[BEEF-vdW] Rb2CaNiF6 (Fm-3m): computed E_LUMO − E_HOMO = 2.090 eV
[r2SCAN meta-GGA] tetragonal Sr₃HfNb₂O₉ (P4/mmm, #123), neutral Nb vacancy (VNb), supercell size: 30 atoms: average outward relaxation of the first-neighbor shell around the defect = 0.104 angstrom, maximum change in position of a host atom = 0.316 angstrom
[PBEsol+DMFT] MnCr2Se4 (Fd-3m), neutral Cr-on-Mn antisite, 28-atom cell: maximum PM-phase persistent d-shell moment = 4.723 μB, max. instantaneous d moment = 4.755 μB
[DFT-LDA] Al4Te4BrClI2 (P1) (remark: doubtful: it includes the strain energy of another functional's geometry): enthalpy of formation = -0.77 eV/atom